Computed values

r²SCAN on PBEsol geometries run on Ru₂₄W₃₆N₄₀ as a non-crystalline solid, melt-quenched (remark: a learned potential made the glass) finished: approximate Ru contribution to the projected density of states at the Fermi level = 46 %, approximate W contribution to the projected density of states at the Fermi level = 46 %, approximate N contribution to the projected density of states at the Fermi level = 8 %